Calculated properties

the symmetric tilt grain boundary in hcp Re with tilt axis [1-210] and grain boundary plane (20-25) was studied in r2SCAN (remark: a lower structure may exist), where its minimum Re-Re distance equals 2.49 Å.